Simulation summary

When BeO [P4_2/mnm] is calculated with DFT (LDA), the lowest zone-center optical phonon frequency (negative if imaginary) is 181.1 cm⁻¹.
When BIr2NiSc [P4/mmm] is calculated with DFT-PBEsol, the electronic density of states near the Fermi level (within about 0.2 eV) is 0.186 states/eV per atom, the VRH shear modulus G is 102.6 GPa, the Hill Young's modulus EH is 268.2 GPa, the elastic modulus C11 is 478.2 GPa, the elastic modulus C12 is 151.5 GPa and the elastic modulus C13 is 117.1 GPa.
When BrI [P2_1/c] is calculated with rVV10, the theoretical energy gap is 1.05 eV.
We ran HISS on Cl2Cs2I2Mg [I4/mmm] (-2.25% uniaxial strain along [100], other dimensions held) and found that its theoretical direct band gap is 5.056 eV, its strain energy Es is 1.863 meV atom⁻¹ and its uniaxial stress σ (positive in tension) is -0.741 GPa.
When ordered NaSi0.5Ge0.5H3 [Pm] is calculated with DFT-PBEsol (remark: without LO-TO splitting), the top zone-centre optical mode is 1842 cm⁻¹.
We ran TASK on In2S2Te [I4_1md] and found that its electron effective mass m* is 0.35 m_0.
When S2Sn [R-3m] (-0.8% biaxial strain in the (0001) plane) is calculated with rev-vdW-DF2, the strain energy Es is 1.269 meV atom⁻¹ and the average in-plane normal stress (+ tensile, − compressive) is -1.108 GPa.
When BaLiP [P6_3/mmc] is calculated with SCAN0, the theoretical energy gap is 2.49 eV.
We ran DFT-r2SCAN on NbWRu6Si4 [I4/mmm] (remark: without LO-TO splitting) and found that its top zone-centre optical mode is 424 cm⁻¹.
When NiPd5Ta4 [Cmmm] is calculated with DFT-r2SCAN, the ΔHf is -0.27 eV/atom.
We ran BEEF-vdW on CoN [F-43m] and found that its theoretical energy gap is 0.00 eV.
When Au3Se4V [P-43m] (+0.75% biaxial strain in the (110) plane) is calculated with DFT-r2SCAN, the theoretical energy gap is 0.63 eV.
We ran OFR2 on GeHf2 [I4/mcm] (+1% uniaxial strain along [110], other dimensions held) and found that its electronic density of states near the Fermi level (within about 0.2 eV) is 0.355 states/eV per atom, its strain energy Es is 1.345 meV atom⁻¹ and its uniaxial stress σ (positive in tension) is 2.521 GPa.
When Ba3O9Sn2Zr [P-3m1] is calculated with PET-MAD-S 1.6 (machine-learned potential), the bulk modulus B is 155 GPa.
We ran HISS on ordered Mg0.5Cd0.5SiP2 [I-4] (-1.2% biaxial strain in the (001) plane) and found that its V/N is 20.6 Å3/atom.
When YMn2Ga2C [P4/mmm] (-2% uniaxial strain along [100]) is calculated with DFT-r2SCAN, the c-axis lattice parameter is 5.574 Å, the calculated density is 6.545 g cm⁻³, the mean NN distance is 2.271 Å, the shortest Y–X distance (X in the first shell) is 2.787 Å, the maximum distance from Y to its first-shell neighbors is 3.443 Å and the mean strain normal to the load axis is 0.535 %.